Computed values

Task: estimate the DFT-PBEsol result for K<sub>4</sub>H<sub>2</sub>ClBr (space group P2/m) (P = 6 GPa).
Answer: computed lowest direct bandgap 4.080 eV

Q: What does mBJ give for Pb<sub>3</sub>Sn<sub>3</sub>Se<sub>2</sub>Te<sub>4</sub> (space group C2/m) (-1.5% equibiaxial strain in (010))?
A: The computed lowest direct bandgap is 0.451 eV.

Q: What does BLYP give for InGaAlN3 (space group P3m1) (-3% biaxial strain in the (11-20) plane)?
A: The computed lowest direct bandgap is 1.014 eV.

Task: estimate the DFT (LDA) result for 1T-HfS<sub>2</sub> (space group P-3m1) ([11-20] axis strained by -4.5%, remaining dimensions unchanged).
Answer: computed lowest direct bandgap 1.332 eV

As measured, In2O3 (Ia-3) has an optical gap of 3.75 eV (undoped).
Task: estimate the r2SCAN+D3(BJ) result for In<sub>2</sub>O<sub>3</sub> (space group C2/m).
Answer: computed lowest direct bandgap 1.322 eV

Q: What does AM05 give for Mg2STe (space group R3m)?
A: The computed lowest direct bandgap is 1.530 eV.

Task: estimate the DFT-HSE06 result for Tl<sub>2</sub>HfCl<sub>2</sub>Br<sub>4</sub> (space group C2/m).
Answer: computed lowest direct bandgap 4.287 eV

Task: estimate the DFT (LDA) result for In2Al3N5 (space group R-3m) (at 2.5 GPa).
Answer: computed lowest direct bandgap 2.563 eV

Q: What does DFT-r2SCAN give for BeCuGaTe<sub>3</sub> (space group Cm)?
A: The computed lowest direct bandgap is 0.941 eV.

Task: estimate the HISS result for KHBr<sub>2</sub> (space group I4/mcm).
Answer: computed lowest direct bandgap 6.146 eV

Q: What does GW (G0W0@r2SCAN) give for CaZnP (space group C2/m) (+2% uniaxial strain along [010])?
A: The computed lowest direct bandgap is 1.428 eV.

Task: estimate the DFT-HSE06 result for Ba2SeTe (space group R-3m).
Answer: computed lowest direct bandgap 2.788 eV